Calculated properties

At the r²SCAN level, Ti diffusion along the Σ3 (111)[1-10] symmetric tilt grain boundary in fcc Rh (remark: this method missed its lab check) shows an energy of the substitutional Ti above the most stable state of Ti there of 0.00 eV and an energy of the pair of substitutional Ti and a vacancy on Rh sites above the most stable state of Ti there of 1.49 eV. At the r²SCAN level, Ti migration along the coincidence-lattice interface of Ir(111) with Si-terminated 3C-SiC(111) (domain-matched at 4:3 surface unit cells, 30° twist, SiC carrying strains of 1.9% and 1.9%) (remark: this method missed its lab check; an idealized interface) shows an energy of the substitutional Ti above the most stable state of Ti there of 0.00 eV and an energy of the pair of substitutional Ti and a vacancy on Ir sites above the most stable state of Ti there of 1.06 eV. According to r²SCAN, GB diffusion of Ti in the Σ5 (210)[001] symmetric tilt GB of fcc Ir (remark: this method missed its lab check) has an energy of the substitutional Ti above the most stable state of Ti there of 0.00 eV, an energy of the pair of substitutional Ti and a vacancy on Ir sites above the most stable state of Ti there of 1.28 eV and an energy of the Ti interstitial or interstitialcy above the most stable state of Ti there of 1.74 eV.